Calculated properties

optB88-vdW//r2SCAN+rVV10 gives (2,4-dimethylpentadienyl)(ethylcyclopentadienyl)ruthenium adsorbed on a full inhibitor layer of 3-hexyne (bound by hexyne → C6H9* + ½ H2; 3.2 per nm²), less one molecule per cell, on pristine Ru(0001) (slab cell with a surface area of 1.57 nm²) (remark: not checked against measurements) an adsorption energy for molecular (undissociated) adsorption, negative if favourable of -0.80 eV.
rev-vdW-DF2//r2SCAN+rVV10 gives the reaction MoOCl4 → MoOCl4* (with its Mo=O added across a bond of the surface's Si, which opens) on Si-H-terminated α-cristobalite SiO₂(101) (4.9 groups/nm²) (slab cell with a surface area of 1.63 nm²) (remark: r2SCAN+rVV10 missed its lab check on barriers) an Ea from the adsorbed state of 1.50 eV and a ΔE‡ relative to the separated reactants of 1.07 eV.
PBEsol predicts that a 5-atom Rh cluster on bare monoclinic HfO2(-111) (lowest form found, unreacted with the surface) (remark: the same calculation in r2SCAN+rVV10 missed its lab check; rests on an intact structure that is metastable against reacting with the surface) has an Eb/n relative to isolated adatoms (positive = attractive) of 1.40 eV and a ΔE for detaching one adatom to infinite separation on the surface of 2.02 eV.
transition-state theory on rev-vdW-DF2//r2SCAN+rVV10 predicts that the reaction BH* → B* + H* (decomposition of an adsorbed fragment; the group's H moves to a surface Ge atom that is two bonds from its site) bridging the two atoms of one dimer (Ge and Ge) on (001)-(2×1) surface of Si with a Ge surface layer one atom thick, clean away from the reaction site (lateral cell area of 2.36 nm²) (remark: r2SCAN+rVV10 missed its lab check on barriers) has a lg(k/s⁻¹) at 400 °C of 2.6, a lg(k/s⁻¹) at 600 °C of 5.0, a lg(k/s⁻¹) at 800 °C of 6.6 and a lg(k/s⁻¹) at 1000 °C of 7.7.